1. triclinic SnMnLaCaO6 (space group P1): r²SCAN+U mean electron effective mass 1.90 electron masses
2. tetragonal Rh5SnAs (rhodium tin arsenide) (space group P4/mmm): HSE calculated band gap 0.00 eV